Calculated properties

Within r2SCAN with HSE06 band edges, WSi2 on Si(110), with interfacial Sr (remark: this method failed its lab check) is found to have an n-type SBH of 0.42 eV and a p-type SBH of 0.70 eV. Within r2SCAN+rVV10, orthorhombic ScAlN2(110) [wurtzite (10-10)] grown on tetragonal CaHI(001) is found to have a W_sep of 0.37 J/m², a shortest nearest-neighbour distance across the interface of 3.05 Å and an interface dipole potential of 0.20 eV. Within r2SCAN+rVV10, cubic Nb(110) grown on tetragonal Co2B(211) is found to have a W_sep of 5.07 J/m², a shortest nearest-neighbour distance across the interface of 2.25 Å and a work function difference (film minus the substrate) of -0.30 eV. P-6m2 InSe(0001) on P4/nmm BaHI(001) was studied in r2SCAN+rVV10 with HSE06 band edges, where its hole barrier from the film into the substrate equals 0.61 eV and its electron barrier from the substrate into the film equals -1.78 eV. Within r2SCAN+rVV10 with HSE06 band edges, orthorhombic YBO3(100)/cubic CoSb3(110) is found to have a hole barrier from the film into the substrate of -3.67 eV and an electron barrier from the substrate into the film of 2.65 eV. In experiments on GaP (F-43m), the electronic permittivity is 9.1 (300 K). cubic GaP in F-43m was studied in DFT (r2SCAN) (remark: a coarse k-mesh leaves it low), where its relative permittivity (electronic part) equals 9.1. orthorhombic YGe(001) grown on tetragonal Si3Ge(210) [diamond structure (310)] was studied in r2SCAN+rVV10, where its shortest nearest-neighbour distance across the interface equals 2.45 Å and its interface dipole potential equals -1.33 eV. Within r2SCAN+rVV10, the Cd(0001)/B-terminated MoB2(0001) interface is found to have a W_sep of 1.49 J/m², a work of adhesion (capped at twice the metal surface energy) of 0.92 J/m², a contact angle (CA) of 0 degrees and an equilibrium interfacial distance d0 of 2.48 Å. cubic Gd2Sn2O7(110)/cubic TiPtGe(110) was studied in r2SCAN+rVV10 with HSE06 band edges (remark: 4f levels left out), where its hole barrier from the film into the substrate equals -3.16 eV and its electron barrier from the substrate into the film equals -0.11 eV. the Mo(110)/YOF(0001) interface was studied in r2SCAN+rVV10 (remark: this method failed a lab check: a work of adhesion's change between two substrates), where its W_sep equals 0.62 J/m², its work of adhesion (capped at twice the metal surface energy) equals 0.62 J/m² and its contact angle (CA) equals 145 degrees. F-43m CuBr(110) on F-43m InP(110) was studied in r2SCAN+rVV10 (remark: not checked against measurements), where its hole barrier from the film into the substrate equals 0.67 eV and its electron barrier from the substrate into the film equals 0.49 eV. hexagonal V2AlC(0001) grown on orthorhombic SnWO4(010) was studied in r2SCAN+rVV10, where its shortest nearest-neighbour distance across the interface equals 2.54 Å and its interface dipole potential equals 0.85 eV.